| Formula | Space group | Functional | Cell volume per atom [Å3/atom] |
|---|---|---|---|
| GaV3O9 | C2/c | r²SCAN+U | 15.0 |
| YCuSi2 | Cmcm, No. 63 | DFT (r2SCAN) | 16.8 |
| Ti8N5 | P-4m2 | DFT (r2SCAN) | 11.5 |
| La6HfO12 | R-3, No. 148 | DFT (r2SCAN) | 16.3 |